Calculated properties

DFT (PBEsol) run on intermetallic Ru2Co3 (C2/m) finished: N(E) within ~0.4 eV of EF = 1.276 states/eV per atom, spin polarisation near the Fermi level = -29.72 %, maximum site-projected spin moment = 1.723 μ_B